Calculated properties

A neutral vacancy on the Ge sublattice (V_Ge) (site 2 of 3) in IrGe2 (space group No. 12) (36-atom simulation cell) was studied in rev-vdW-DF2 (remark: doubtful), where its electronic density of states near the Fermi level (within about 0.4 eV) equals 0.395 states/eV per atom.
A neutral La interstitial (La_i) in La2TiIr4Ge3 (space group No. 115) (30-atom simulation cell) was studied in r2SCAN, where its maximum atomic displacement in the host lattice equals 1.848 Å.
A F substitutional on O (F_O) (next to 3 Na, 2 Ni and 1 Pb) in Na2NiPbO4 (space group No. 10) (12.5% F-doped) was studied in HSEsol, where its calculated E_gap (HOMO-LUMO) equals 0.000 eV, its total spin magnetic moment of the cell equals 4.924 μ_B and its maximum local spin moment equals 1.703 μ_B.
Within PBEsol, Ni6BSn2 (space group No. 225) (remark: without LO-TO splitting) is found to have a top zone-centre optical mode of 647 1/cm.
Within r2SCAN, the (110) surface plane of CoPtCu (space group No. 107) (11.3-Å-thick slab) is found to have a magnetic moment of 0.76 μB per atom.
A Ga substitutional on Si (Ga_Si) (5-fold site) in Sr2Pd4ZnSi3 (space group No. 115) (16.7% Ga-doped) was studied in vdW-DF3-opt2, where its electronic density of states near the Fermi level (within about 0.4 eV) equals 0.509 states/eV per atom.
An As substitutional on Ge (As_Ge) (5-fold site) in La2ScRh4Ge3 (space group No. 21) (1 of 9 replaced) was studied in r2SCAN, where its electronic density of states near the Fermi level (within about 0.4 eV) equals 0.578 states/eV per atom.
A neutral La interstitial (La_i) in LaPt3Al2 (space group No. 63) (24-atom simulation cell) was studied in r2SCAN, where its maximum atomic displacement in the host lattice equals 0.903 Å.
Ti2Au2AlIn (space group No. 38) was studied in SG4, where its mean atomic volume equals 17.0 A^3/atom.
Ti3Ir2In3 (space group No. 189) was studied in PBEsol (remark: without LO-TO splitting), where its top zone-centre optical mode equals 271 1/cm.
Ba9Bi2AsO3 (space group No. 164) was studied in r2SCAN, where its electronic density of states near the Fermi level (within about 0.4 eV) equals 0.523 states/eV per atom and its energy of mixing ΔE_mix (reference states: Ba3BiO and Ba3AsO, both in space group Pm-3m) equals 4.005 meV/atom.
The (11-20) surface plane of In2Al2BAs5 (space group No. 160) (6.0-Å-thick slab) was studied in TM, where its ionization potential equals 4.70 eV.